HSE06 predicts that Sr3GeO4 in Amm2 has a computed band gap of 3.04 eV.

r²SCAN gives FeNi2Te4 in C2/m, no. 12 (at p = 10 GPa) a lattice constant a of 12.03 Å, a lattice constant b of 3.808 Å, a lattice constant c of 6.470 Å, a density of 8.914 g/cm³, a mean distance to the nearest neighbour of 2.503 Å and a shortest distance from Te to its first shell of neighbours of 2.494 Å.

PBEsol predicts that Pb3GeO4 in I4mm, no. 107 (remark: doubtful: it relaxed to a cell whose proportions differ from the given one's by over 8%) has a lowest optical phonon at the zone centre (negative if imaginary) of 66.40 cm⁻¹.

rVV10 gives TiZrTaSe6 in P3m1, no. 156 (biaxially strained by +0.75% in the (0001) plane) a computed band gap of 0.00 eV.

MEAM (force field) gives rock-salt NbC in Fm-3m (+3.6% shear strain between [110] and [001]) an energy relative to the unstrained cell of 8.249 meV/atom and a shear stress of 6.154 GPa.

LDA+U+SOC gives PrNiB2 in Amm2, no. 38 (in the unit cell of PrNiC2) a density of states within about 0.2 eV of the Fermi level of 0.866 states/eV per atom, a largest spin moment on one atom of 1.797 μB and a largest orbital moment on one atom, in size of 2.734 μB.

TPSS predicts that YInAl2N4 in I-4, no. 82 has a mean electron mass of 0.24 m_e.

PBEsol predicts that La2PtAl3 in R-3m, no. 166 (at p = 0.5 GPa) has a lowest optical phonon at the zone centre (negative if imaginary) of 83.58 cm⁻¹.

mBEEF predicts that Zr6InGa in Pm-3, no. 200 has a volume of 21.4 Å³/atom.

SevenNet-l3i5 (machine-learned potential) gives Pd4Pt4Ag in I4/mmm a volume of 15.8 Å³/atom.

PBEsol gives Ba2BiTaO6 in R-3, no. 148 (at p = 20 GPa) a lowest optical phonon at the zone centre (negative if imaginary) of 58.64 cm⁻¹, a mean electronic relative permittivity of 5.832, a long-wavelength refractive index (mean over directions) of 2.415 and a birefringence (extraordinary less ordinary index) of -0.031.

HSE06 gives BaGe2Sn3 in P6/mmm (remark: doubtful: the k-mesh, or the interpolation on it, may be too coarse) a density of states within about 0.2 eV of the Fermi level of 0.509 states/eV per atom.